With rev-vdW-DF2, we obtain for the reaction AlFI3* → AlFI2* + I* on Al/Rh-terminated RhAl(110) (remark: this method missed its lab check; an adsorbate has partly split; the barrier may be too low, as DFT didn't follow the whole path) a transition-state energy relative to the adsorbed reactant of 0.18 eV.